Calculated properties

At the transition-state theory on optB88-vdW//r²SCAN+rVV10 (no better than guessing on published processes) level, the initial uptake of tetrakis(dimethylamido)molybdenum after the inhibitor bis(dimethylamino)dimethylsilane (100 Pa; a full layer wherever it stays) on bare Mo(110) versus amorphous Si3N4 with surface densities of 4.3 nm⁻² NH2 and 4.3 nm⁻² NH (precursor supplied at 10 Pa) (remark: r2SCAN+rVV10 missed its lab check on sticking probabilities; first steps on ideal surfaces, not a film's selectivity; one patch of a glass that a learned potential made; the reference surface relaxed to a lower form; the slab has a lower form; this approach missed its lab check on selectivity; uptake on Mo(110) may be too high) shows a log10 of the ratio of the uptake rate on Mo(110) to that on Si3N4 at 150 °C of -15.9, a log10 of the ratio of the uptake rate on Mo(110) to that on Si3N4 at 250 °C of -13.4 and a log10 of the ratio of the uptake rate on Mo(110) to that on Si3N4 at 350 °C of -11.6.